Computed values

At the r²SCAN level, orthorhombic ordered Na0.2Li0.8F (Cmc21) shows a calculated density of 2.24 g/cm³, an energy relative to the most stable decomposition products of 54 meV atom⁻¹ and a cohesive energy (E_coh) of 4.25 eV atom⁻¹.
According to r²SCAN, tetragonal Co2Mn10S7 (P-4m2) has a calculated density of 4.19 g/cm³, an energy relative to the most stable decomposition products of 122 meV atom⁻¹, a cohesive energy (E_coh) of 4.05 eV atom⁻¹ and a total density of states (TDOS) at EF of 0.02 per eV per atom.
At the r²SCAN level, tetragonal NbAl4 (I4/m) shows a calculated density of 4.16 g/cm³, an energy relative to the most stable decomposition products of 127 meV atom⁻¹, a cohesive energy (E_coh) of 4.42 eV atom⁻¹ and a total density of states (TDOS) at EF of 0.56 per eV per atom.
At the r²SCAN level, Hf2CI2 (P-3m1) shows a calculated density of 8.94 g/cm³, an energy relative to the most stable decomposition products of 84 meV atom⁻¹, a cohesive energy (E_coh) of 5.52 eV atom⁻¹ and a total density of states (TDOS) at EF of 0.13 per eV per atom.
At the r²SCAN level, Pd3ThSe4 (Pm-3n) shows a calculated density of 8.24 g/cm³, an energy relative to the most stable decomposition products of 31 meV atom⁻¹, a cohesive energy (E_coh) of 4.49 eV atom⁻¹ and a total density of states (TDOS) at EF of 0.33 per eV per atom.
According to r²SCAN, Ce2O2Te (I4/mmm) has a calculated density of 6.77 g/cm³, an energy relative to the most stable decomposition products of -124 meV atom⁻¹ and a cohesive energy (E_coh) of 6.39 eV atom⁻¹.
According to r2SCAN+rVV10, orthorhombic ordered CdTe0.75Se0.25 (Pmm2) has a calculated density of 5.74 g/cm³, an energy relative to the most stable decomposition products of 8 meV atom⁻¹ and a cohesive energy (E_coh) of 2.50 eV atom⁻¹.
At the r²SCAN level, Al2O3 (Pbcn) shows a calculated density of 4.07 g/cm³, an energy relative to the most stable decomposition products of 101 meV atom⁻¹ and a cohesive energy (E_coh) of 6.35 eV atom⁻¹. As measured, Al2O3 (hexagonal, R-3c) has a cohesive energy of 6.342 eV per atom (0 K). As measured, Al2O3 (α, R-3c) has a density of 3.97 g/cm³ (theoretical density).
According to r2SCAN+rVV10, orthorhombic bismuth selenochloride (Pnma) has a calculated density of 6.42 g/cm³, an energy relative to the most stable decomposition products of 8 meV atom⁻¹ and a cohesive energy (E_coh) of 3.00 eV atom⁻¹.
According to r2SCAN+D4, trigonal AsP (P3m1) has a calculated density of 3.73 g/cm³ and an energy relative to the most stable decomposition products of 65 meV atom⁻¹.
According to r²SCAN, rhombohedral ZrGe3As4 (R-3m) has a calculated density of 6.20 g/cm³, an energy relative to the most stable decomposition products of 274 meV atom⁻¹, a cohesive energy (E_coh) of 3.72 eV atom⁻¹ and a total density of states (TDOS) at EF of 0.51 per eV per atom.
At the r²SCAN level, orthorhombic Na3Pd (Pnma) shows a calculated density of 2.84 g/cm³, an energy relative to the most stable decomposition products of 57 meV atom⁻¹, a cohesive energy (E_coh) of 1.85 eV atom⁻¹ and a total density of states (TDOS) at EF of 0.31 per eV per atom.
At the r2SCAN+rVV10 level, monoclinic K6InO3 (C2/m) shows a calculated density of 1.83 g/cm³, a cohesive energy (E_coh) of 2.72 eV atom⁻¹ and a total density of states (TDOS) at EF of 0.257 per eV per atom.
According to GGA-PBEsol, Be2Ge5N8 (P21/m) has a calculated density of 5.21 g/cm³ and an energy relative to the most stable decomposition products of 64 meV atom⁻¹.
At the r2SCAN+U+rVV10 level, monoclinic CsKFe2Si2O8 (P21) shows a calculated density of 3.60 g/cm³ and an energy relative to the most stable decomposition products of 3 meV atom⁻¹.
At the r²SCAN level, tetragonal Nb8Mo6O7 (P4/mmm) shows a calculated density of 8.37 g/cm³, an energy relative to the most stable decomposition products of 56 meV atom⁻¹, a cohesive energy (E_coh) of 6.45 eV atom⁻¹ and a total density of states (TDOS) at EF of 0.33 per eV per atom.
According to r²SCAN, rhombohedral YSc2Zr2N5 (R-3m) has a calculated density of 5.85 g/cm³, an energy relative to the most stable decomposition products of 22 meV atom⁻¹ and a total density of states (TDOS) at EF of 0.20 per eV per atom.
At the r²SCAN level, monoclinic bismuth phosphide (C2/m) shows a calculated density of 6.61 g/cm³ and a total density of states (TDOS) at EF of 0.213 per eV per atom.
According to r²SCAN, Nb3W (Fm-3m) has a calculated density of 11.07 g/cm³, an energy relative to the most stable decomposition products of 9 meV atom⁻¹, a cohesive energy (E_coh) of 6.84 eV atom⁻¹ and a total density of states (TDOS) at EF of 1.06 per eV per atom.
According to r2SCAN+U, cubic KLaMn2O6 (Fm-3m) has a calculated density of 5.84 g/cm³ and an energy relative to the most stable decomposition products of 69 meV atom⁻¹.
At the r²SCAN level, tetragonal Hf3Co2Cu2Bi4 (P-4m2) shows a calculated density of 11.44 g/cm³, an energy relative to the most stable decomposition products of 61 meV atom⁻¹ and a cohesive energy (E_coh) of 4.31 eV atom⁻¹.
At the r²SCAN level, rhombohedral Li6Mg2SnS6 (R-3) shows a calculated density of 2.57 g/cm³, an energy relative to the most stable decomposition products of 62 meV atom⁻¹ and a cohesive energy (E_coh) of 3.62 eV atom⁻¹.
At the r²SCAN level, tetragonal CuZn2GaS4 (I-4) shows a calculated density of 4.27 g/cm³, an energy relative to the most stable decomposition products of 5 meV atom⁻¹ and a cohesive energy (E_coh) of 3.51 eV atom⁻¹.
At the r²SCAN level, tetragonal CdAl2SnSb4 (I-4) shows a calculated density of 5.01 g/cm³, an energy relative to the most stable decomposition products of 11 meV atom⁻¹ and a cohesive energy (E_coh) of 2.87 eV atom⁻¹.
According to r²SCAN, trigonal Ga5N4 (P3m1) has a calculated density of 6.01 g/cm³, an energy relative to the most stable decomposition products of 98 meV atom⁻¹, a cohesive energy (E_coh) of 4.19 eV atom⁻¹ and a total density of states (TDOS) at EF of 0.06 per eV per atom.
According to r²SCAN, tetragonal TaBP2O9 (I-4c2) has a calculated density of 4.16 g/cm³, an energy relative to the most stable decomposition products of 52 meV atom⁻¹ and a cohesive energy (E_coh) of 6.18 eV atom⁻¹.
According to r2SCAN+rVV10, cubic PdTe3 (Im-3m) has a calculated density of 7.85 g/cm³, a cohesive energy (E_coh) of 3.04 eV atom⁻¹ and a total density of states (TDOS) at EF of 0.541 per eV per atom.
According to r2SCAN+rVV10, V2Mo2O11 (R-3m) has a calculated density of 3.80 g/cm³, an energy relative to the most stable decomposition products of 117 meV atom⁻¹ and a cohesive energy (E_coh) of 5.72 eV atom⁻¹.
At the r2SCAN+rVV10 level, orthorhombic HgIn2Te3Se (P212121) (non-spin-polarized) shows a calculated density of 6.30 g/cm³ and a cohesive energy (E_coh) of 2.72 eV atom⁻¹.
At the r2SCAN+rVV10 level, orthorhombic InGe2As (Pmn21) shows a calculated density of 5.49 g/cm³, an energy relative to the most stable decomposition products of 55 meV atom⁻¹ and a cohesive energy (E_coh) of 3.58 eV atom⁻¹.
At the r²SCAN level, cubic SnSF (P213) shows a calculated density of 4.90 g/cm³, an energy relative to the most stable decomposition products of 245 meV atom⁻¹, a cohesive energy (E_coh) of 3.54 eV atom⁻¹ and a total density of states (TDOS) at EF of 0.37 per eV per atom.
According to r²SCAN, Pd3Au2Cd (P-3m1) has a calculated density of 13.90 g/cm³, an energy relative to the most stable decomposition products of 5 meV atom⁻¹, a cohesive energy (E_coh) of 3.64 eV atom⁻¹ and a total density of states (TDOS) at EF of 0.20 per eV per atom.